r²SCAN run on Cs2Na(CO3)2 (space group R-3m) finished: avg. spin mag. moment per O (own + induced) = 0.17 Bohr magnetons
r²SCAN+U run on orthorhombic lithium thallium chromium fluoride Li2TlCrF8 (space group Cmmm, no. 65) finished: avg. spin mag. moment per Cr (own + induced) = 3 Bohr magnetons
r²SCAN+rVV10 run on monoclinic Ru(HF2)F3 (space group C2/c, no. 15) finished: avg. spin mag. moment per Ru (own + induced) = 2 Bohr magnetons
r²SCAN+U run on monoclinic samarium manganese titanium oxide Sm2MnTiO6 (space group P21/c, no. 14) finished: avg. spin mag. moment per Mn (own + induced) = 5 Bohr magnetons
r²SCAN run on BSCCO-2212 (Bi-2212) (space group Ccc2, no. 37) finished: avg. spin mag. moment per Cu (own + induced) = 0.56 Bohr magnetons
r²SCAN run on LuCo3B2 (space group P6/mmm) finished: avg. spin mag. moment per Co (own + induced) = 0.36 Bohr magnetons
r²SCAN+U run on cubic sodium iron indium fluoride NaFeIn2F6 (space group Fm-3m, no. 225) finished: avg. spin mag. moment per Fe (own + induced) = 5 Bohr magnetons
r²SCAN+U run on NiSnO3 (space group R3c) finished: avg. spin mag. moment per Ni (own + induced) = 2 Bohr magnetons
r²SCAN+U run on monoclinic sodium manganese zirconium fluoride NaMnZr2F11 (space group C2/m, no. 12) finished: avg. spin mag. moment per Mn (own + induced) = 5 Bohr magnetons
r²SCAN run on tetragonal titanium manganese silicide Ti2MnSi2 (space group P4/mbm, no. 127) finished: avg. spin mag. moment per Mn (own + induced) = 2.16 Bohr magnetons
r²SCAN run on cubic barium manganese rhenium oxide Ba2MnReO6 (space group Fm-3m, no. 225) finished: avg. spin mag. moment per Mn (own + induced) = 3.99 Bohr magnetons
r²SCAN+U run on TlFePaO5 (space group P-1) finished: avg. spin mag. moment per Fe (own + induced) = 4.2 Bohr magnetons
r²SCAN run on trigonal cesium lithium nickel bromide Cs2LiNiBr6 (space group P-3m1, no. 164) finished: avg. spin mag. moment per Ni (own + induced) = 1 Bohr magnetons
r²SCAN run on BaCoRhO6 (space group P1) finished: avg. spin mag. moment per Co (own + induced) = 1.19 Bohr magnetons, avg. spin mag. moment per Rh (own + induced) = 2.45 Bohr magnetons
r²SCAN+U run on rhombohedral MnZr(BO3)2 (space group R-3, no. 148) finished: avg. spin mag. moment per Mn (own + induced) = 5 Bohr magnetons
r²SCAN run on orthorhombic barium terbium nickel oxide BaTb2NiO5 (space group Immm, no. 71) finished: avg. spin mag. moment per Ni (own + induced) = 1.91 Bohr magnetons